PBE predicts that Fe on the vanadium site in rhombohedral Ta2VB6 (#166) (1 of 4 replaced) (remark: doubtful) has an electron spin polarization in an energy window around EF of -14.49 % and a net magnetic moment of the simulation cell (spin only) of 1.714 μ_B.
PBEsol gives Cu substituting for Mn in MnFe2Si (Fm-3m) (1 in 8) an electron spin polarization in an energy window around EF of 61.52 %, a net magnetic moment of the simulation cell (spin only) of 18.47 μ_B and a largest local spin magnetic moment μ_spin of 2.471 μ_B.
PBE predicts that a (0001) thin film of MgO (thickness ≈ 11 Å, Ni substituted for the outermost Mg) (remark: doubtful) has an electron spin polarization in an energy window around EF of -73.30 %.
PBEsol predicts that a (100) slab of rutile VO2 (film thickness 6.8 Å) (remark: doubtful) has an electron spin polarization in an energy window around EF of 76.11 %.
PBE gives Pb on the Sn site in cubic VCo2Sn (#225) (1 of 8 replaced) (remark: doubtful: the average over energy may be far from the value at the Fermi level itself, and can even change the other way) an electron spin polarization in an energy window around EF of 56.28 %.
r2SCAN predicts that neutral H in an interstitial position in L11 NiCu (32-atom simulation cell) (remark: doubtful) has an electron spin polarization in an energy window around EF of -36.41 %.
PBEsol gives Au substituting for Ru in RuPtCoAl3 (P4mm) (1 in 4) (remark: doubtful: the average over energy may be far from the value at the Fermi level itself, and can even change the other way) an electron spin polarization in an energy window around EF of 2.82 %.
PBEsol predicts that a (110) slab of tetragonal CoAg2Cu (#99) (film thickness 5.8 Å) has an electron spin polarization in an energy window around EF of -60.22 % and a largest local spin magnetic moment μ_spin of 1.799 μ_B.